Q: What does r2SCAN meta-GGA give for orthorhombic hafnium nickel phosphide (HfNiP) (space group Pnma)?
A: The magnetic moment per atom is 0.00 μ_B/atom.

Task: estimate the DFT (PBEsol) result for rhombohedral Re53Sn intermetallic (space group R32).
Answer: calculated density 20.99 g/cc and total DOS at the Fermi energy 0.79 per eV per atom

Task: estimate the r2SCAN meta-GGA result for rhombohedral yttrium aluminum fluoride (YAlF6) (space group R-3m).
Answer: average volume per atom 10.5 Å³ per atom

Task: estimate the DFT (PBE) result for antifluorite PbMg2.
Answer: magnetic moment per atom 0.00 μ_B/atom

Task: estimate the VASP (PBEsol) result for sodium-doped SnSe containing 40 mol% SnS, with a dopant concentration of 10^19.9 cm⁻³, grown at 500 °C and anion share 1.
Answer: decimal logarithm of the hole number density per cubic centimetre 20.08 and log₁₀(compensating charge density/cm⁻³) 13.13

Q: What does r2SCAN meta-GGA give for tetragonal rubidium iridium germanide (RbIr2Ge2) (space group I4/mmm)?
A: The E_f is -0.32 eV/atom.

Q: What does r2SCAN meta-GGA give for HfO2: monoclinic HfO2 with 3 O added, in charge state −2, structure b6f5c7?
A: The energy change from the start is -0.59 eV.

Task: estimate the HSE06+D3 result for tetragonal copper zirconium sulfide (Cu4ZrS4) (space group P-42m).
Answer: calculated E_gap 2.19 eV

Task: estimate the PBE barriers and bonds in kinetic Monte Carlo result for the +2%-strained Pd(100) surface at 400 K under an incident Pd flux of 0.5 ML/s.
Answer: base-10 logarithm of the areal density of islands in cm⁻² 13.04 and seed-layer fraction not covered at 1 monolayers 12.2 %

Task: estimate the VASP (PBE, half hole) result for the Cl–Si–(μ-O)–Si(NH)(O)–Br dimer configuration with +2% applied strain.
Answer: ΔE_B(O 1s) -0.58 eV and Si 2p chemical shift for the right-hand atom 3.18 eV

Q: What does our DFT code (r2SCAN) give for silicon containing 10^17.25 gallium atoms per cm³ and grown at 1200 °C?
A: The decimal logarithm of the hole number density per cubic centimetre is 17.21.

Experimentally, Tl3AsS4 (Pnma) has a density of 6.2 g/cm³.
Q: What does r2SCAN meta-GGA give for rhombohedral Tl3AsS4 (space group R3m)?
A: The calculated density is 6.24 g/cc, the ΔE vs. competing phases is 18 meV/atom and the cohesive energy of the solid is 2.99 eV/atom.

Task: estimate the DFT code (PBEsol) result for Si: silicon with 2 Cu and 1 H added, in charge state −1, structure cc4705.
Answer: energy change from the start 0.17 eV

Task: estimate the r2SCAN meta-GGA result for a neutral Ag vacancy defect in monoclinic silver gold sulfide (AgAuS2) (space group C2/m).
Answer: net magnetic moment of the vacancy supercell relative to the pristine supercell 0.00 μ_B

Q: What does r2SCAN meta-GGA give for In2O3: In2O3 with 1 F and 2 H added, structure eabee0?
A: The energy change from the start is -0.70 eV.

Q: What does DD-r2SCANH with spin-orbit coupling give for InSbO4 (space group P21/c)?
A: The calculated E_gap is 3.91 eV.

As measured, SrCrO3 (tetragonal perovskite, P4/mmm) has an ordered moment of 0.8 μB (for Cr, minority tetragonal phase).
Task: estimate the r2SCAN+U result for tetragonal strontium chromium oxide (SrCrO3) (space group P4/mmm).
Answer: max. atomic moment 1.62 μ_B, magnetic polarization J 0.00 T and ferromagnetic stabilization energy relative to the lowest competing magnetic order -58.3 meV per magnetic atom

Task: estimate the G0W0 from r2SCAN result for monoclinic NaTeF5 (space group Cm).
Answer: smallest direct quasiparticle gap from G0W0 on top of r2SCAN 9.56 eV and offset of the smallest direct gap above the band gap in G0W0 starting from r2SCAN 0.47 eV

Task: estimate the DD-r2SCANH with spin-orbit coupling result for tetragonal RbBr2F (space group P4/mmm).
Answer: minimum direct energy gap less the fundamental gap with the dielectric-dependent hybrid DD-r²SCANH 0.00 eV

Measurements on Th2SbN2 (I4/mmm) find a density of 9.17 g/cm³ ((Na0.25Bi0.75)2O2Cl type, X-ray density).
Task: estimate the r2SCAN+rVV10 result for tetragonal Th2SbN2 (space group I4/mmm).
Answer: calculated density 9.07 g/cc, cohesive energy of the solid 6.83 eV/atom and total DOS at the Fermi energy 0.18 per eV per atom

Task: estimate the r2SCAN meta-GGA result for NdCuO2 (space group R-3m).
Answer: E_f -2.44 eV/atom

Task: estimate the r2SCAN+rVV10 result for CsTlF2 (space group P21/c).
Answer: average volume per atom 23.9 Å³ per atom

Q: What does our DFT code (PBE) give for Al Σ5(310) with Ca and H?
A: The grain-boundary energy γ_GB is -0.712 J/m^2, the mean solute segregation energy is -0.965 eV per solute and the excess free volume per unit boundary area is 1.43 Å.

Q: What does r2SCAN+rVV10 give for rhombohedral K3Ag3Bi2 intermetallic (space group R-3m)?
A: The calculated density is 5.75 g/cc, the ΔE vs. competing phases is 6 meV/atom and the cohesive energy of the solid is 2.48 eV/atom.